At the r2SCAN+rVV10 level, a wurtzite Al$_{0.67}$Sc$_{0.33}$N(0001) thin-film capacitor with its top and bottom Pt(111) electrodes shorted together (8 cation planes thick, ordered alloy with zigzag chains of the rarer cation, fcc Pt strained to fit the film, abrupt single-domain model, polarized from bottom to top, with one N vacancy in the layer of cation plane 6 from the bottom, one per 55 Å², neutral cell, planes counted from the interface that the polarization points away from) (remark: not checked against measurements) shows a defect-induced band shift relative to the Fermi level in cation plane 1 of -0.14 eV, a defect-induced band shift relative to the Fermi level in cation plane 2 of -0.28 eV, a defect-induced band shift relative to the Fermi level in cation plane 3 of -0.47 eV, a defect-induced band shift relative to the Fermi level in cation plane 4 of -0.63 eV, a defect-induced band shift relative to the Fermi level in cation plane 5 of -0.71 eV and a defect-induced band shift relative to the Fermi level in cation plane 6 of -0.90 eV. According to r2SCAN+rVV10, a shorted capacitor of polar (Pca21) Hf0.5Zr0.5O2 (001) between Ta-ended TaC(111) electrodes (8 cation planes thick, ordered alloy, rock-salt TaC strained to fit the film, abrupt single-domain model, polarization counted from cubic fluorite, polarized from bottom to top, with one O moved from the film's outermost layer into the electrode at the top interface, one per 79 Å², neutral cell, planes counted from the interface that the polarization points away from) (remark: not checked against measurements; an electrode reconstructed; the defect may be spread over several sites) has a defect-induced band shift relative to the Fermi level in cation plane 1 of 0.02 eV, a defect-induced band shift relative to the Fermi level in cation plane 2 of -0.03 eV, a defect-induced band shift relative to the Fermi level in cation plane 3 of -0.06 eV, a defect-induced band shift relative to the Fermi level in cation plane 4 of -0.11 eV, a defect-induced band shift relative to the Fermi level in cation plane 5 of -0.15 eV and a defect-induced band shift relative to the Fermi level in cation plane 6 of -0.19 eV. According to r2SCAN+rVV10, a ferroelectric Pca2_1 Hf$_{0.5}$Zr$_{0.5}$O$_2$(001) film sandwiched between Mo(110) electrodes under short-circuit conditions (8 cation layers thick, ordered cation sublattice, bcc Mo matched to the film's in-plane cell, single-domain model with abrupt interfaces, polarization taken relative to cubic fluorite, polarization pointing upward, one added O between cation layers 2 and 3 from the bottom, 1 O per 79 Å², neutral supercell, layer indices from the interface at the tail of P) (remark: not checked against measurements) has a defect-induced band shift relative to the Fermi level in cation plane 1 of -0.06 eV, a defect-induced band shift relative to the Fermi level in cation plane 2 of -0.20 eV, a defect-induced band shift relative to the Fermi level in cation plane 3 of -0.15 eV, a defect-induced band shift relative to the Fermi level in cation plane 4 of -0.07 eV, a defect-induced band shift relative to the Fermi level in cation plane 5 of -0.04 eV and a defect-induced band shift relative to the Fermi level in cation plane 6 of -0.03 eV. At the r2SCAN+rVV10 level, a ferroelectric Pca2_1 Hf$_{0.5}$Zr$_{0.5}$O$_2$(001) film sandwiched between W(110) electrodes under short-circuit conditions (8 cation planes thick, ordered alloy, bcc W strained to fit the film, abrupt single-domain model, polarization counted from cubic fluorite, polarized from bottom to top, with one added H atom in the bottom electrode, one per 79 Å², neutral cell, planes counted from the interface that the polarization points away from) (remark: not checked against measurements) shows a defect-induced band shift relative to the Fermi level in cation plane 1 of -0.02 eV, a defect-induced band shift relative to the Fermi level in cation plane 2 of -0.01 eV, a defect-induced band shift relative to the Fermi level in cation plane 3 of -0.01 eV, a defect-induced band shift relative to the Fermi level in cation plane 4 of -0.01 eV, a defect-induced band shift relative to the Fermi level in cation plane 5 of 0.00 eV and a defect-induced band shift relative to the Fermi level in cation plane 6 of 0.00 eV.